BaNi2HfO6 in R-3c
functional: DFT (r2SCAN)
computed gap between occupied and unoccupied bands at the sampled k-points (may overestimate the band gap, reported as 0 below 0.1 eV): 0.00 eV